{"compound": "TlBa2NbO6", "space_group": "C2/m", "system": "(100) surface", "method": "r2SCAN meta-GGA", "surface energy [J/m2]": 1.03}
{"compound": "CaTi(BO3)2", "space_group": "R-3, rhombohedral", "method": "HSE06 hybrid DFT", "lattice thermal conductivity along a at 300 K by the Boltzmann equation in HSE06 [W/(m K)]": 9.92, "lattice thermal conductivity along b at 300 K by the Boltzmann equation in HSE06 [W/(m K)]": 9.92, "lattice thermal conductivity along c at 300 K by the Boltzmann equation in HSE06 [W/(m K)]": 5.80, "free path beyond which half of the heat is carried at 300 K by the Boltzmann equation in HSE06 [nm]": 21.9, "mean lattice thermal conductivity with one isotope of each element at 300 K by the Boltzmann equation in HSE06 [W/(m K)]": 8.67, "share of the heat-carrying phonons' scattering that is by four-phonon collisions at 300 K by the Boltzmann equation in HSE06 [%]": 5.2}
{"compound": "Ti2VIn", "space_group": "P4/mmm, tetragonal", "method": "r2SCAN meta-GGA", "net magnetic moment [μB/atom]": 0.00}
{"compound": "Ca14CdZnO16", "space_group": "Pmmm, orthorhombic", "method": "r2SCAN+U", "bulk modulus [GPa]": 120}
{"compound": "ScTiN2", "space_group": "I41/amd, tetragonal", "system": "spin-orbit: if heavy", "method": "r2SCAN meta-GGA", "resistivity at 300 K of a square wire 8 nm wide in r2SCAN, with any correction for spin-orbit coupling [μΩ cm]": 29.4}
{"compound": "ZnBeS2", "space_group": "R3m, rhombohedral", "method": "HSE06+D3", "theoretical band gap [eV]": 3.76}
{"compound": "La2ThSe5", "space_group": "Pnma, orthorhombic", "method": "r2SCAN meta-GGA", "formation energy [eV/atom]": -2.27}
{"compound": "(10-10)-oriented CrSi2-type tantalum digermanide surface", "method": "DFT (PBEsol)", "work function [eV]": 4.23}
{"compound": "RbNa2CrO4", "space_group": "I-42m", "method": "r2SCAN+U", "volume [Å³/atom]": 15.5}
{"compound": "ZrNi4In", "space_group": "F-43m, cubic", "method": "r2SCAN meta-GGA", "density [g/cm³]": 9.04, "energy above competing phases [meV/atom]": -11, "states at Fermi level [per eV per atom]": 0.78}
{"compound": "MoNiP", "space_group": "P-62m, hexagonal", "method": "r2SCAN meta-GGA", "formation energy [eV/atom]": -0.58}
{"compound": "α-PbO2-type magnesium fluoride", "method": "r2SCAN meta-GGA", "bulk modulus [GPa]": 102, "expt.": "bulk modulus 69 GPa (α-PbO2 type)"}
{"compound": "InGaSe3", "space_group": "P61", "system": "(21-30) surface", "method": "r2SCAN+rVV10", "surface energy [J/m2]": 0.51}
{"compound": "SmMoO4F", "space_group": "P21/c, monoclinic", "method": "r2SCAN meta-GGA", "lattice thermal conductivity along a at 300 K by the Boltzmann equation in r2SCAN [W/(m K)]": 2.16, "lattice thermal conductivity along b at 300 K by the Boltzmann equation in r2SCAN [W/(m K)]": 1.76, "lattice thermal conductivity along c at 300 K by the Boltzmann equation in r2SCAN [W/(m K)]": 2.46, "free path beyond which half of the heat is carried at 300 K by the Boltzmann equation in r2SCAN [nm]": 24.4, "mean lattice thermal conductivity with one isotope of each element at 300 K by the Boltzmann equation in r2SCAN [W/(m K)]": 2.10, "share of the heat-carrying phonons' scattering that is by four-phonon collisions at 300 K by the Boltzmann equation in r2SCAN [%]": 20.8}
{"compound": "BaSrLuBiO6", "space_group": "Pc", "method": "r2SCAN meta-GGA", "formation energy [eV/atom]": -2.66}
{"compound": "potassium pyrophosphate", "space_group": "P63/mmc, hexagonal", "method": "HSE06 hybrid DFT", "theoretical least direct gap [eV]": 5.44}